Zn3S2Se in No. 6 / HSE12 / theoretical widest gap in the density of states around E_F 3.237 eV / theoretical HOMO-LUMO gap 3.237 eV
Bi2Te3-type indium(III) telluride in No. 166, sodium dopant on an indium site (Na_In), 1 in 14 / HSE06 (remark: doubtful: it includes the strain energy of another functional's geometry) / substitution energy 0.13 eV
Mn-Pd-Pt-Zn compound MnPd2Pt2Zn3 in No. 47 / HISS / DOS within ~0.4 eV of E_F 0.168 states/eV per atom / spin polarization around the Fermi energy -3.89 % / highest spin moment of any atom 4.509 μB / ΔE_mix vs. Pmmm MnPd4Zn3 and Pmmm MnPt4Zn3 0.368 meV atom⁻¹
AuAg6Zn2 in C2/m / r2SCAN / formation energy -0.06 eV atom⁻¹
PtCuAl in P-3m1, (11-20) surface, 4.2 Å film / r2SCAN+SOC (remark: doubtful: it includes the strain energy of another functional's geometry) / surface energy σ 1.55 J/m^2
vanadium niobium oxide VNb4O12 in No. 1, molybdenum dopant on a niobium site (Mo_Nb) (site 2 of 4), 1 in 8 / PBEsol / net spin magnetisation per cell 3 μB / highest spin moment of any atom 1.004 μB
In4TeS3 in Pm, neutral S vacancy (site 2 of 3), 32-atom cell, from the pure elements / r2SCAN+SOC / defect formation enthalpy ΔH_f 2.64 eV
CoNi4Cu in P4/mmm, (101) surface, 4.8 Å film / HSE06 (remark: doubtful: the cells may be in different spin or electronic states, so their differences needn't come from the stated change) / magnetic moment per atom 0.97 Bohr magnetons per atom
Pt2Si in P31m, Co substituting for Pt (4-fold site), 1 in 18 / r2SCAN / DOS within ~0.4 eV of E_F 0.302 states/eV per atom
Y8Sb3Te4S in No. 166, manganese dopant on an antimony site (Mn_Sb), 1 in 6 / PBEsol / DOS within ~0.4 eV of E_F 0.538 states/eV per atom
Hf-Zr-Mo-Zn compound HfZrMoZn in No. 216, neutral hydrogen interstitial (H_i), 32-atom cell, from the pure elements / PBEsol / defect formation enthalpy ΔH_f -0.36 eV
Y2Pd6B in R-3m, (10-11) surface, 9.7 Å film / r2SCAN / surface energy σ 1.28 J/m^2
Co-Pt-Ni compound CoPt3Ni2 in No. 12, (100) face, 12.9 Å film / HSE06 (remark: doubtful: it includes the strain energy of another functional's geometry) / surface energy σ 1.27 J/m^2
Mn2Fe4GeGa in No. 38 / optB88-vdW (remark: doubtful: it includes the strain energy of another functional's geometry) / formation energy -0.06 eV atom⁻¹
barium copper oxide Ba2CuO3 in No. 71, platinum dopant on a copper site (Pt_Cu), 1 in 5 / LDA / DOS within ~0.4 eV of E_F 0.182 states/eV per atom
Hf4TiSSe9, neutral antisite titanium on the hafnium sublattice (Ti_Hf) (site 2 of 4) in a sheet, 30-atom cell / HSE06 / IP 6.13 eV
scandium nickel silicide Sc2Ni6Si, (100) film, about 8 Å thick (on the ordered crystal's own axes) / GAM / E_vac − E_F 3.77 eV
PtNi2CuAl4 in Pmmm, neutral Al-on-Cu antisite, 32-atom cell, from the pure elements / r2SCAN / defect formation enthalpy ΔH_f 0.80 eV
CaS2O6 in R3 / HISS / theoretical minimum vertical band gap 8.394 eV
rubidium lanthanum selenide RbLaSe2 in No. 166, (11-20) face, 17.6 Å film / r2SCAN / CBM depth below vacuum 2.09 eV
Sr-Ca-Ag compound Sr2CaAg6 in No. 191, (10-10) face, 14.1 Å film / PET-OMAD-S (machine-learned potential) / surface energy σ 0.78 J/m^2
TaMo3S6Te2 in Cm / HSE06+D3(BJ) (remark: doubtful: it includes the strain energy of another functional's geometry) / formation energy -0.89 eV atom⁻¹
zinc titanium niobium oxide ZnTiNb2O8 in No. 3, neutral antisite titanium on the niobium sublattice (Ti_Nb) (4-fold site), 24-atom cell / PBEsol (remark: doubtful: the cell's symmetry or starting geometry may have kept it from a lower structure) / highest spin moment of any atom 0.165 μB
B2 ruthenium aluminide in No. 221, antimony dopant on an aluminum site (Sb_Al), 12.5% Sb / rev-vdW-DF2 (remark: doubtful) / DOS within ~0.4 eV of E_F 0.599 states/eV per atom
Ag-Al compound Ag4Al3 in No. 146, neutral antisite aluminum on the silver sublattice (Al_Ag) (site 1 of 2), 28-atom cell, Ag-rich / HSE06 (remark: doubtful: it includes the strain energy of another functional's geometry) / defect formation enthalpy ΔH_f 0.31 eV
Y6SnP2S3 in P-1 / PBEsol / DOS within ~0.4 eV of E_F 0.309 states/eV per atom
FrRbSb3 in Fmmm, Sn substituting for Sb (site 1 of 2), 1 in 18 / PBEsol (remark: doubtful: it relaxed to a cell whose proportions differ from the given one's by over 8%) / net spin magnetisation per cell 0.515 μB / highest spin moment of any atom 0.061 μB
barium yttrium sulfide Ba2YS3 in No. 12, (010) face, 12.6 Å film / PBEsol / surface energy σ 0.96 J/m^2
copper germanide Cu2Ge in No. 129, neutral antisite copper on the germanium sublattice (Cu_Ge), 24-atom cell / r2SCAN / DOS within ~0.4 eV of E_F 0.339 states/eV per atom
francium palladium hydride Fr2PdH6 in No. 225 / HSE06 / a 9.191 Å
Ca-Au-Sn compound Ca3Au9Sn2 in No. 12 / PBEsol (remark: doubtful: it relaxed to a cell whose proportions differ from the given one's by over 8%) / cell volume per atom 21.2 Å3/atom
Mg-Hf-Zr-Pd compound MgHfZrPd in No. 99, (110) face, 11.5 Å film / r2SCAN / E_vac − E_F 3.93 eV